Simulation summary

We ran DFT-r2SCAN on CaVF7 in P2_1/m and found that its net spin moment is 0.00 μ_B/atom. When CaCdZnO3 in P3m1 (-4.5% biaxial strain in the (0001) plane) is calculated with DFT-HSE06, the calculated lowest direct band-gap energy E_dir is 2.004 eV. We ran DFT-PBE on In3GaAs4 in P-43m and found that its incompressibility is 51 GPa. We ran DFT (LDA) on RbPbI3 in Pm-3m (at 2 GPa) (remark: without LO-TO splitting) and found that its maximum zone-center phonon frequency (no LO-TO splitting) is 136 cm^-1. When Rb2PbGeO4 in C2 is calculated with PBE0@PBE, the calculated lowest direct band-gap energy E_dir is 4.687 eV. We ran SCAN on SrSnCSe in R3m (at 2 GPa) (remark: doubtful) and found that its N(E) within ~0.2 eV of EF is 0.207 states/eV per atom. When CdHgSSe in P3m1 is calculated with PET-MAD-S 1.6+D3(BJ) (machine-learned potential), the lowest optical-branch frequency at the BZ center (negative for an imaginary mode) is 29.58 cm^-1. When a sheet of NbSe2 is calculated with DFT-PBEsol, the lattice constant a is 3.421 Å, the mean distance to the closest neighbouring atom is 2.588 Å, the thickness between the outermost atoms is 3.345 Å, the smallest first-neighbour distance of niobium is 2.588 Å and the longest Nb bond length in the first coordination shell is 2.588 Å. When BaFeCoAs2 in I-4m2 (-2% biaxial strain in the (001) plane) is calculated with PET-OMat-S (machine-learned potential), the V/N is 19.7 Å³/atom. When sapphire (Al2O3) is calculated with LAK, the conduction-band effective mass is 0.38 m0. We ran DFT-PBEsol on In7P4As2Sb in Cm and found that its mean In-site bond distance (CN = 4) is 2.613 Å. We ran DFT-r2SCAN on NiAuSn8 in C222 and found that its V/N is 24.0 Å³/atom. We ran DFT (LDA) on GeSb2S4 in R3m (+1.5% uniaxial strain along [11-20]) and found that its V/N is 21.8 Å³/atom. When Ta2O5 in Pmmn (+1.5% biaxial strain in the (100) plane) is calculated with DFT-PBE, the longest O bond length in the first coordination shell is 2.262 Å and the strain along the (100) plane normal is -1.122 %. When MgCdZn2S4 in Pm (+3% biaxial strain in the (001) plane) is calculated with PET-MAD-S 1.6 (machine-learned potential), the strain energy is 13.33 meV atom⁻¹ and the average in-plane stress (σxx + σyy)/2 (tensile > 0) is 3.243 GPa. We ran GFN1-xTB (tight binding) on WMoS2Se2 in P3m1 and found that its V/N is 18.3 Å³/atom. When InHgAsS3 in Cc (+0.75% biaxial strain in the (001) plane) is calculated with HSE06@PBE, the calculated band gap is 1.49 eV. When CuAg2AuSn2 in P-3m1 is calculated with DFT-PBE, the theoretical density is 10.04 g/cc, the mean distance to the closest neighbouring atom is 2.907 Å, the lattice constant a is 4.771 Å, the unit cell dimension c is 5.989 Å and the mean Ag-site bond distance (CN = 11) is 3.042 Å. When ordered ZnS0.5Se0.5 in P-6m2 (at 4 GPa) is calculated with DFT-PBEsol, the lattice constant a is 3.607 Å, the unit cell dimension c is 5.892 Å, the theoretical density is 6.046 g/cc, the mean distance to the closest neighbouring atom is 2.535 Å and the mean Zn-site bond distance (CN = 7) is 2.591 Å. When GaAlO3 in Cm (-1.5% biaxial strain in the (100) plane) is calculated with DFT-PBEsol, the V/N is 9.9 Å³/atom. When TiMo3Al2C2 in P3m1 (-1% uniaxial strain along [0001]) is calculated with DFT-PBEsol, the calculated band gap is 0.00 eV. We ran DFT-PBEsol on V4CN3 in Pm-3m (-3.6% uniaxial strain along [001]) and found that its V/N is 8.3 Å³/atom. When Li2TaNbO6 in C2 (+2% biaxial strain in the (100) plane) is calculated with HSE06@PBE, the calculated lowest direct band-gap energy E_dir is 5.949 eV. When BaSrZrHfO6 in F-43m is calculated with DFT-PBEsol, the V/N is 14.3 Å³/atom. When SbNb2AsO10 in Pm (on the lattice of SbNb2VO10) is calculated with DFT-r2SCAN, the mean distance to the closest neighbouring atom is 1.874 Å and the mean As-site bond distance (CN = 6) is 1.897 Å. We ran DFT (LDA) on BaMgPCl in P4/nmm (on the lattice of BaMgAsCl) and found that its N(E) within ~0.2 eV of EF is 0.126 states/eV per atom. When Li2MgSb2O7 in I4/mmm is calculated with DFT-PBE, the conduction-band effective mass is 0.34 m0. When YLu3Ni4Sb4 in P-43m (at 12 GPa) is calculated with DFT-PBEsol, the calculated band gap is 0.29 eV. When ordered Sc0.5Ga0.5N in P-3m1 (on the lattice of ScAlN2) is calculated with DFT-r2SCAN, the calculated band gap is 0.84 eV. When ZrW2HfSi4 in Pm is calculated with SevenNet-l3i5 (machine-learned potential) (remark: doubtful: it relaxed to a cell whose proportions differ from the given one's by over 8%), the V/N is 15.6 Å³/atom. When Mg4MnO5 in R-3m is calculated with MS2, the calculated band gap is 1.76 eV. When Zr2Ti2Hf3Si5 in C2 is calculated with r²SCAN+rVV10, the N(E) within ~0.4 eV of EF is 0.620 states/eV per atom.